Simulation summary

Q: What does SevenNet-0 (machine-learned potential) give for C$_{2}$CdSiZr$_{4}$ [P$\bar{6}$m2]?
A: The volume is 17.4 Å³/atom.